DFT results

interstitial O at an asymmetric Σ33 GB in bcc Mo, 33.6° (-2 -13 5)/(-3 -3 2), site ranked 8 of 90 from the most stable by a learned potential, 0.72 solute atoms per nm² | RPBE (remark: not checked against measurements) | binding energy relative to the solute's most stable bulk Mo site, negative when bound -1.83 eV